[r²SCAN+rVV10] amorphous SiO2 with 4.1 OH per nm², band of the N-C stretch of CH3 bonded to N (mixed with the N-C stretch of CH2 bonded to C and N; one mode per cell) at the reacting site before the step O-H* + (O)2Hf(NEtMe)2* → (O)3Hf(NEtMe)* + HNEtMe (earlier: Hf(NEtMe)4 binds at O-H and loses NEtMe as HNEtMe, then the grafted group loses NEtMe as HNEtMe to another O-H), 1.5 nm² cell (remark: one small patch, and a learned potential made the glass): average length of the bonds undergoing the stretching vibration = 1.451 Å, Cartesian harmonic force constant k coupling the two atoms along their bond = 20.4 eV/Å², contrib. of named motion to band = 57 %
[rev-vdW-DF2] bare Mo(110), band of the C-H stretch of CH3 bonded to C (the higher in wavenumber of 2 such; 2 modes per cell) at the reacting site after the step SiH3(NiPr2) → SiH3* + NiPr2*, 1.1 nm² cell (remark: the product may have lower forms): average length of the bonds undergoing the stretching vibration = 1.102 Å
[rev-vdW-DF2] (001) face of silicon (2×1 structure, rest of the surface covered with H), band of the symmetric Ge-H stretch of GeH2 bonded to two Ge (one mode per cell) at the reacting site after the step Ge2H6(g) → Ge2H5* + H* (at the two atoms of one dimer (bare Ge and bare Ge)), slab model with a cell area of 2.4 nm² (remark: the product may have lower forms): average length of the bonds undergoing the stretching vibration = 1.546 Å
[rev-vdW-DF2] hydroxylated m-ZrO2(-111) with 4.5 bridging OH/nm², band of the Hf-O stretch of O bonded to Hf and three Zr (mixed with the Zr-O stretch of O bonded to Hf and three Zr; Hf-O stretch of OH bonded to Hf and two Zr; one mode per cell) at the reacting site after the step O-HfCl3* + H2O → O-HfCl2(OH)* + HCl (earlier: HfCl4 binds at O-H and loses Cl as HCl), slab model with a cell area of 1.3 nm² (remark: the product may have lower forms): average length of the bonds undergoing the stretching vibration = 2.163 Å
[r²SCAN+rVV10] β-Si3N4(0001) covered with NH2 (6.0 nm⁻²) and NH (6.0 nm⁻²), band of the antisymmetric Si-N stretch of NH bonded to two Si (the higher in wavenumber of 2 such; one mode per cell) at the reacting site after the step N-H* + Si(nPr)Cl3 → N-Si(nPr)Cl2* + HCl, slab model with a cell area of 1.5 nm² (remark: the product may have lower forms): average length of the bonds undergoing the stretching vibration = 1.698 Å, Cartesian harmonic force constant k coupling the two atoms along their bond = 22.1 eV/Å², contrib. of named motion to band = 79 %
[rev-vdW-DF2] bare InP(110) surface, band of the antisymmetric Si-C stretch of CH3 bonded to Si (mixed with the rock of CH3 bonded to Si; one mode per cell) at the reacting site after the step SiMe3(NMe2) → SiMe3* + NMe2*, slab model with a cell area of 1.5 nm² (remark: the product may have lower forms): average length of the bonds undergoing the stretching vibration = 1.882 Å
[r²SCAN+rVV10] bare Rh(111), band of the antisymmetric C-H stretch of CH3 bonded to C (the highest in wavenumber of 3 such; 2 modes per cell) at the reacting site after the step ZnEt2 → ZnEt* + Et*, 1.0 nm² cell (remark: the product may have lower forms): average length of the bonds undergoing the stretching vibration = 1.096 Å, Cartesian harmonic force constant k coupling the two atoms along their bond = 28.9 eV/Å², contrib. of named motion to band = 78 %
[rev-vdW-DF2] NH2/H-terminated GaN(10-10) (one NH2 on each surface Ga, one H on each surface N), band of the Ga-N stretch of NH2 bonded to Ga (mixed with the antisymmetric Ga-N stretch of NH bonded to three Ga; 6 modes per cell), slab model with a cell area of 1.0 nm²: average length of the bonds undergoing the stretching vibration = 1.904 Å
[rev-vdW-DF2] bare Ru(0001), band of the symmetric Ru-C stretch of CH3 bonded to three Ru (one mode per cell) at the reacting site after the step OMe* → O* + CH3* (earlier: OMe is adsorbed alone), 1.0 nm² cell (remark: the product may have lower forms): average length of the bonds undergoing the stretching vibration = 2.290 Å
[DFT (PBEsol)] Si0.5Ge0.5(100) with OH on the Si atom and H on the Ge atom of every dimer, alternating sides along the row, band of the Si-O stretch of OH bonded to Si (mixed with the bend of OH bonded to Si; motion of the slab's own bonds; the lower in wavenumber of 2 such; 3 modes per cell) at the reacting site before the step O-H* + MoO2Cl2 → O-MoO2Cl* + HCl, slab model with a cell area of 1.2 nm² (remark: one random arrangement of the alloy): average length of the bonds undergoing the stretching vibration = 1.670 Å
[DFT (PBEsol)] bare α-Al2O3(0001), band of the antisymmetric Al-O stretch of O bonded to three Al and Hf (mixed with the Al-O stretch of O bonded to three Al and Hf; Hf-O stretch of O bonded to three Al and Hf; the lower in wavenumber of 2 such; one mode per cell) at the reacting site before the step HfCl3* → HfCl2* + Cl* (earlier: HfCl4 dissociates at its bond to Cl), 1.4 nm² cell (remark: other bonds also changed, which the equation doesn't show): average length of the bonds undergoing the stretching vibration = 1.831 Å
[rev-vdW-DF2] hydroxyl-terminated monoclinic HfO2(-111) with 2.3 terminal and 2.3 bridged OH per nm², band of the symmetric Mo-O stretch of O bonded to Hf and Mo (one mode per cell) at the reacting site after the step O-H* + O-MoO2Cl* → (O)2MoO2* + HCl (earlier: MoO2Cl2 binds at O-H and loses Cl as HCl), slab model with a cell area of 1.3 nm² (remark: other bonds also changed, which the equation doesn't show; the product may have lower forms): average length of the bonds undergoing the stretching vibration = 1.826 Å
[r²SCAN+rVV10] AlN(10-10), with one NH2 on each top Al and one H on each top N, band of the Al-N stretch of NH2 bonded to Al (one mode per cell) at the reacting site after the step N-H* + Hf(NEtMe)4 → N-Hf(NEtMe)3* + HNEtMe, 0.9 nm² cell (remark: the product may have lower forms): average length of the bonds undergoing the stretching vibration = 1.825 Å
[r²SCAN+rVV10] a-InGaZnO4 surface at a coverage of 6.9 OH/nm², band of the O-H stretch of hydrogen-bonded OH bonded to Ga and In (one mode per cell) at the reacting site before the step O-H* + WF6 → O-WF5* + HF, slab model with a cell area of 1.2 nm² (remark: one small patch, and a learned potential made the glass): average length of the bonds undergoing the stretching vibration = 0.983 Å, Cartesian harmonic force constant k coupling the two atoms along their bond = 40.0 eV/Å², dHB(H···O) = 1.81 Å
[r²SCAN+rVV10] (2×2)-O/Ir(111), 0.25 ML in fcc hollow sites, band of the C-H stretch of CH bonded to two C, Ir and Pt (mixed with the symmetric C-H stretch of CH3 bonded to Pt; one mode per cell) at the reacting site after the step Pt(MeCp)Me3 → C9H15Pt* + H* (Pt(MeCp)Me3 dissociates at a C-H bond of the ring's methyl), slab model with a cell area of 1.0 nm² (remark: the product may have lower forms): average length of the bonds undergoing the stretching vibration = 1.098 Å, Cartesian harmonic force constant k coupling the two atoms along their bond = 28.6 eV/Å², contrib. of named motion to band = 67 %
[rev-vdW-DF2] bare Cu(111), band of the antisymmetric C-H stretch of CH3 bonded to N (2 modes per cell) at the reacting site after the step SiMe3(NMe2) → SiMe3* + NMe2*, 0.9 nm² cell (remark: the product may have lower forms): average length of the bonds undergoing the stretching vibration = 1.109 Å